DFT results

Crystal & Space group & Method & Result \\
\hline
C6H6FN & Pca21 & r²SCAN+rVV10 & shortest H–N bond length 1.01 Å; shortest C–H bond length 1.08 Å; shortest C–F bond length 1.36 Å; shortest C–N bond length 1.38 Å \\
K2PbTe3O12 & R-3m & r2SCAN & conduction-band density-of-states effective mass 0.36 m_0; conduction-band effective DOS at 300 K 5.3e+18 cm⁻³; energy difference between the first and second conduction bands 3.38 eV; valence-band hole effective mass 5.2 m_0; hole DOS effective mass 15 m_0; VB effective density of states at 300 K 1.4e+21 cm⁻³ \\
GaAlBi & P21/m & r2SCAN & N(EF) including spin-orbit coupling 0.40 per eV per atom \\
magnesium amidoborane monoammoniate (Mg(NH3)(H5BN)2) & P21/c, no. 14 & r²SCAN + SOC & r2SCAN+SOC band gap 5.65 eV \\
InNb4Te4Se4 & R3m & r²SCAN+rVV10 & Bader volume averaged over In sites 22.8 Å3; Bader volume averaged over Nb sites 15.2 Å3; Bader volume averaged over Te sites 34.0 Å3; Bader volume averaged over Se sites 30.9 Å3 \\
La6Sb3Se2S & C2/m, no. 12 & r²SCAN+rVV10 & lightness (L*) 61; redness (a*) -3; CIE 1976 b* coordinate -4; chroma C* 5 \\
K4ZnW3O12 & P-1 & r2SCAN & K 3p orbital occupancy per atom 6.0; centre of gravity of the occupied K 3p states with respect to the top of the valence band -10.99 eV; Zn 3d orbital occupancy per atom 9.9; centre of gravity of the occupied Zn 3d states with respect to the top of the valence band -3.77 eV; W 5d orbital occupancy per atom 3.2; centre of gravity of the occupied W 5d states with respect to the top of the valence band -3.34 eV \\
Au4Mg2YBa & R-3m, no. 166 & r2SCAN & spectral position of the reflectivity minimum 410 nm; dip reflectance 36 % \\
SrLa2Au3 & P4/mmm & r2SCAN & real part ε1 of the complex permittivity for 633 nm light -7.2; absorptive part ε2 of the complex permittivity for 633 nm light 13 \\
Sr2MgMoN4 & Pmmn & r2SCAN & Mo 4d orbital occupancy per atom 3.9; centre of gravity of the occupied Mo 4d states with respect to the top of the valence band -3.50 eV; N 2p orbital occupancy per atom 4.4; centre of gravity of the occupied N 2p states with respect to the top of the valence band -1.96 eV \\
Ir4Ni3Mo2 & C2/m, no. 12 & r2SCAN & mean atomic volume 13.3 A^3/atom \\
Pu3TlO9 & P-1, no. 2 & r²SCAN+U & O-projected spin moment magnitude from a calculation with spin-orbit coupling 0.11 μB; net spin moment with SOC 6.64 μB per formula unit \\
InSc2B2 & Cmmm, no. 65 & r2SCAN & Sc 3d orbital occupancy per atom 1.9; Sc 3d-band center vs. EF (occupied states) -2.14 eV; In 5s orbital occupancy per atom 1.1; In 5s-band center vs. EF (occupied states) -6.22 eV; In 5p orbital occupancy per atom 2.3; In 5p-band center vs. EF (occupied states) -2.77 eV \\
Rb2H5B & Imm2, no. 44 & r²SCAN shifted to the HSE06 gap & zero-frequency electronic refractive index 1.60; high-frequency relative permittivity 2.56; RI at 589 nm 1.63; optical anisotropy Δn in the long-wavelength limit 0.008; birefringence value (Δn) at λ = 589 nm 0.011; reciprocal dispersive power 25 \\
KBaOsO4 & I4mm & r2SCAN & O 2p orbital occupancy per atom 5.0; centre of gravity of the occupied O 2p states with respect to the top of the valence band -3.49 eV \\
C15H15FN4O4 & P-1, no. 2 & r²SCAN+rVV10 & valence-band separation Ev1 − Ev2 0.01 eV \\